crystal & symmetry & case & functional & remark & density of states N(E) averaged over approximately E$_{F}$ ± 0.4 eV [states/eV per atom] & spin polarization ratio near the Fermi energy [%] & maximum spin magnetic moment on a single atom [μB] \\
\hline
ScCr$_{2}$Pd$_{9}$ & P4/mmm & neutral V$_{\mathrm{Pd}}$ defect (site 3 of 4), 48-atom supercell & mTASK & not the ground state & 0.881 & 39.74 & 3.955 \\